Simulation summary

Q: What does r2SCAN meta-GGA give for Ag4CdGe2S7 [Cc]?
A: The elastic shear modulus is 15 GPa and the modulus of elasticity in tension is 41 GPa.

Task: estimate the HSE06 hybrid DFT result for Al₁₀MgO₁₆ [Cm, no. 8].
Answer: HSE06 IIR of the most intense line 1394 km/mol per formula unit, volume-normalised total infrared band strength at the HSE06 level 83.09 km/mol per Å³, strongest IR line intensity normalized to the sum of all IR intensities, calculated with HSE06 7 % and HSE06 maximum zone-center phonon frequency without the non-analytical term correction 913 cm^-1

Q: What does r2SCAN meta-GGA give for W₂Y₂O₇ [I4₁md, no. 109] (NM calculation)?
A: The formation energy is -2.8 eV atom⁻¹.

Task: estimate the the study of doping limits (r2SCAN, against HSE06's band edges) result for HfZn₂O₄ [P4₁22, no. 91].
Answer: E_pin(p-type) − E_VBM 1.85 eV, upper limit of the Fermi level under n-type doping, measured down from the CBM 0.72 eV and minimum of the electron and hole doping limits 0.72 eV

Q: What does r2SCAN meta-GGA give for a neutral V_La center in RuLaGeH [P4/nmm, no. 129]?
A: The ΔM_tot per vacancy is 0.00 μB.

Q: What does r2SCAN, for its lowest face give for Hf₂BN [Cmcm, no. 63]?
A: The surface energy is 1.72 J/m2 and the electron work function is 2.93 eV.

Task: estimate the r2SCAN meta-GGA result for Al₂RhLi [Fm3̄m, no. 225].
Answer: mass density 5.05 g cm⁻³, energy relative to the most stable decomposition products -30 meV per atom, atomisation energy per atom 4.29 eV atom⁻¹ and total density of states (TDOS) at EF 0.35 per eV per atom

Q: What does r2SCAN+U give for the high-temperature clinopyroxene CrLiSi₂O₆ (110) surface?
A: The ionization energy is 6.3 eV.

Task: estimate the DD-r2SCANH with spin-orbit coupling result for Na₂TeO₄ [Pbcn, no. 60].
Answer: lowest direct band-to-band transition energy minus band gap in DD-r2SCANH 0.00 eV

Q: What does QSGW with the vertex give for SrSiTeO6 [P312]?
A: The vertex-corrected QSGW band gap is 7.33 eV and the lowest direct QP bandgap (QSGW incl. vertex correction) is 7.50 eV.

Q: What does r2SCAN meta-GGA give for Ni₃Gd₂Si [P6₃/mmc, no. 194]?
A: The formation energy is -0.5 eV atom⁻¹.

Q: What does r2SCAN meta-GGA give for PaSr₃O₆ [P2₁/c, no. 14]?
A: The calculated energy band gap is 0.0 eV.

Q: What does r2SCAN meta-GGA give for the γ-AlTi (110) surface?
A: The workfunction is 4.1 eV.

Task: estimate the the study of a defect (r2SCAN, against HSE06's band edges) result for a Ni_Cu center in ZnCu₂GeTeS₃ [Cm, no. 8].
Answer: defect formation energy E_f (EF at midgap, most favorable chemical potentials) 0.59 eV

Q: What does r2SCAN+D4 give for 1T-HfTe2 [P-3m1]?
A: The net spin moment is 0.0 μB per atom.

Q: What does r2SCAN meta-GGA give for LaMgGa3 [I-4m2]?
A: The B0 is 67 GPa.